Simulation summary

Calculations on oxygen trapped by the silicon vacancy in orthorhombic ZrSi2 (Cmcm) (minimum-energy V_Si site, O neighbors: 1 Si + 2 Zr, incl. E_f(V_Si), μ_O from O2(g), μ_Si from elemental Si) with r²SCAN (remark: not checked against measurements) yield a solution energy without ZPE correction of -1.72 eV and an E_sol (with ZPE) of -1.69 eV.

Calculations on the point defect Y_Si in orthorhombic RhSi (Pnma) (rich limits from the elemental reference phases or the onset of spontaneous vacancy formation, neglecting secondary compound phases) with r²SCAN (remark: not checked against measurements) yield a heat of solution of bulk yttrium at the Rh-rich limit of 0.24 eV and a heat of solution of bulk yttrium at the Si-rich limit of 1.94 eV.

With r²SCAN, we obtain for an Ag atom inserted into amorphous SiBCN containing 8% H (in charge state +1, EF = (E_VBM + E_CBM)/2, averaged over the most favourable site per cell) (remark: not checked against measurements; the glass is a bond-switching model; the guest binds to a flaw of the glass in some cells; the glass settled further in some cells) an insertion energy relative to bulk Ag of 1.19 eV and an E_sol vs. isolated Ag atom of -1.68 eV.

Calculations on an extra Sn atom in amorphous SiO2 with one OH group to six Si (charge +1, Fermi level at mid-gap, mean over cells' lowest sites) with r²SCAN (remark: not checked against measurements; the glass is a bond-switching model) yield an insertion energy relative to bulk Sn of 1.71 eV and an E_sol vs. isolated Sn atom of -1.42 eV.

With r2SCAN on r2SCAN+rVV10 geometries, we obtain for one Xe atom in amorphous SiBCN (hydrogen content 8 at.%, cell composition Si28B24N54C8H10) (lowest-energy solute site in one amorphous cell, centred 3.05 Å from the nearest atom of the solute-free host, minimum solute–host separation r(Xe–N) = 3.22 Å) (remark: not checked against measurements; the glass is a bond-switching model; bonds of the glass change; counted from a lower form of the glass) an insertion energy (from the gas phase, negative when bound) of 0.29 eV.

Calculations on the point defect Y_Si in tetragonal MoSi2 (I4/mmm) with r²SCAN (remark: not checked against measurements; may not be converged with the cell's size) yield a solution energy of Y relative to bulk Y and bulk Si of 3.14 eV.

With RPBE on r2SCAN geometries, we obtain for the point defect Sb_V in trigonal V2N (P-31m) (rich limits from the elemental reference phases or the onset of spontaneous vacancy formation, neglecting secondary compound phases) (remark: not checked against measurements) a heat of solution of bulk antimony at the V-rich limit of 4.83 eV and a heat of solution of bulk antimony at the N-rich limit of 3.56 eV.

Calculations on boron trapped by the molybdenum vacancy in cubic Mo3Si (Pm-3n) (B with 2 Si and 6 Mo neighbors, incl. vacancy formation, μ_B from B2H6 with H2 released, μ_Mo from pure Mo) with r2SCAN+rVV10 on rescaled r2SCAN geometries (remark: not checked against measurements) yield a solution energy without ZPE correction of 2.41 eV and a solution energy including r2SCAN zero-point energy of 2.04 eV.

With PBEsol on r2SCAN geometries, we obtain for Sb on Ti's site in TiSi2 (Cmcm) (remark: not checked against measurements) a solution energy of Sb relative to bulk Sb and bulk Ti of 6.34 eV.

With RPBE on r2SCAN geometries, we obtain for the point defect Ti_i in hexagonal MoP (P-6m2) (remark: not checked against measurements) a heat of solution of Ti from bulk titanium of 5.46 eV.

Calculations on an extra Li atom in amorphous Ti37Al27C36 (relaxed from the largest voids, mean over sites) with RPBE on r2SCAN geometries (remark: not checked against measurements; a learned potential made the glass; an estimate, as the glass settled further at some sites) yield an insertion energy relative to bulk Li of 0.25 eV.

Calculations on the point defect Zn_i in tetragonal Ta4N3 (I4/mmm) (vacancy-ordered rock-salt structure) with PBEsol on r2SCAN geometries (remark: not checked against measurements) yield a heat of solution of Zn from bulk zinc of 4.14 eV.

With RPBE on r2SCAN geometries, we obtain for the point defect W_Al in cubic OsAl (Pm-3m) (rich limits from the elemental reference phases or the onset of spontaneous vacancy formation, neglecting secondary compound phases) (remark: not checked against measurements) a heat of solution of bulk tungsten at the Os-rich limit of -0.59 eV and a heat of solution of bulk tungsten at the Al-rich limit of 0.13 eV.

Calculations on Ag on Al's site in PtAl2 (Fm-3m) (rich limits set by the pure elements or spontaneous vacancies, ignoring other compounds) with PBEsol on r2SCAN geometries (remark: not checked against measurements) yield a heat of solution of bulk silver at the Pt-rich limit of 0.28 eV and a heat of solution of bulk silver at the Al-rich limit of 1.58 eV.

Calculations on the point defect Mn_Si in orthorhombic TiSi (Pnma) with r²SCAN (remark: not checked against measurements) yield a solution energy of Mn relative to bulk Mn and bulk Si of 2.03 eV.

With PBEsol on r2SCAN geometries, we obtain for interstitial Na in Ta2C (P-3m1) (remark: not checked against measurements) a heat of solution of Na from bulk sodium of 8.33 eV.